First-principles data

## Al4CuRu in R-3m, No. 166
PET-MAD-S 1.6 (machine-learned potential) results
formation energy: -0.29 eV per atom

## ScWN3 in Pmc21
PBEsol results
calculated band gap: 1.31 eV

## Mg6SeSTe4 in C2/m, No. 12
HSE06 results
mean distance from the Mg site to its first shell of neighbours: 2.832 Å

## SnAg2CoSe4 in I-4, No. 82
HSE06 results
remark: not the ground state
largest spin moment on one atom: 2.457 μB